Sc₂GeSiO₇ (Cm, No. 8), on the lattice of In2GeSiO7 | LDA | calculated minimum direct energy gap 4.228 eV